Simulation summary

- O at an interstitial site in low-density amorphous InGaZnO4, ρ = 5.53 g cm⁻³, at a site where it rests at charge 0 as a peroxide ion, with O bonded to In at 2.29 Å, In at 2.29 Å, and O bonded to In at 2.12 Å, In at 2.22 Å, In at 2.31 Å: DD-PBE0 (remark: a learned potential made the glass; not checked against measurements, and a related check on crystals missed; one site in one model) transition level (0/-2) below E_c 1.69 eV, transition level (0/-2) above E_v 1.79 eV
- (101) surface of α-cristobalite SiO2 with a single-silanol density of 4.9 nm⁻², etch step (*O)2(*S)SiF + HF(g) → (*O)2SiF2 + *SH (HF breaking the Si-S back bond; S in place of one of the site's O neighbours), 1.63 nm² cell: transition-state theory on RPBE//r2SCAN+rVV10 (remark: r2SCAN+rVV10 missed its lab check on barriers; a higher saddle may lie on the way) log10 of the elementary-step rate per free surface site in s⁻¹ from the gas at p = 1 Torr and T = 250 °C -9.9, log10 of the elementary-step rate per free surface site in s⁻¹ from the gas at p = 1 Torr and T = 600 °C -4.9, log10 k (k in s⁻¹, reaction from the adsorbed state, 25 °C) -15.3, log10 k (k in s⁻¹, reaction from the adsorbed state, 250 °C) -3.3, log10 k (k in s⁻¹, reaction from the adsorbed state, 600 °C) 3.1
- AlCl4 on the Al/Co-terminated (110) surface of CoAl: rev-vdW-DF2 (remark: this method missed its lab check; a bond is so stretched that an adsorbate may be little more than its pieces; some starts fell apart, so it may be short-lived) E_f [reference phases: Al(s), HCl(g), H2(g)] -6.56 eV
- oxygen vacancy near the a-SiO2/a-InGaZnO4 interface, 3.0 Å into the amorphous SiO2 from interface 2, at a site bonded to 2 Si, Fermi level at the VBM of amorphous InGaZnO4, against O2 molecules: HISS (remark: one site in one model; not converged with the cell's size; not checked against measurements) formation energy of the defect with charge q = +2 -3.44 eV